compound & case & method & remark & mean surface M–(μ_3-O) bond distance [Å] & mean Bader charge q$_B$ of μ_3-O at the surface [e] \\
\hline
suspended 8-cation-layer-thick TiO$_2$ membrane cut parallel to the (100) plane of anatase (I41/amd) & 2×1 cell, 2 × (O → 2 Cl) on each face, 72 Å² cell & r2SCAN+rVV10 & not checked against measurements & 1.97 & -1.19 \\